Computed values

CrTeI (Pmma) by r2SCAN+rVV10 (remark: the magnetic order is undecided) => net spin moment 0.00 μB/atom
BaO6Si2Zn (I4/m) by PBE => formation enthalpy -2.58 eV atom⁻¹
F9Fe2Sb (C2) by PBE => formation enthalpy -2.18 eV atom⁻¹
MgZnS2 (R-3m) by r2SCAN+rVV10 => net spin moment 0.00 μB/atom
CoF6Mn2 (C2/c) by r2SCAN+U => volumetric mass density 4.40 g cm⁻³, energy above the convex hull of competing phases 30 meV/atom
As2Cs2FeNa (Ibam) by r2SCAN => formation enthalpy -0.50 eV atom⁻¹
KN4O2Re3 (Amm2) by r2SCAN+rVV10 => net spin moment 0.00 μB/atom
SrRh3B (Pm-3m) by PBE => net spin moment 0.00 μB/atom